Simulation summary

At the r²SCAN+rVV10 level, Pd_2 on clean TiC(100) (most stable configuration found, no reaction with the surface) (remark: this method missed its lab check; this method wrongly makes the bulk metal magnetic) shows a formation energy per metal atom (reference: bulk metal) of 0.70 eV.
At the rev-vdW-DF2 level, a cluster of 3 tantalum atoms on hydroxylated monoclinic HfO$_2$($\bar{1}$11) with terminal and bridging OH densities of 2.3 and 2.3 per nm² (most stable isomer identified, with any surface reaction) (remark: the same calculation in r2SCAN+rVV10 missed its lab check; it reacts with the surface, and a lower structure may well be missing) shows a formation energy per metal atom (reference: bulk metal) of 1.92 eV and an average binding energy per atom of the supported cluster, free-atom reference (positive = bound) of 6.33 eV.
At the r²SCAN+rVV10 level, the Pd_4 cluster on a 1T-HfS$_2$ monolayer (most stable configuration found, no reaction with the surface) (remark: this method missed its lab check; this method wrongly makes the bulk metal magnetic) shows a formation energy per metal atom (reference: bulk metal) of 1.03 eV.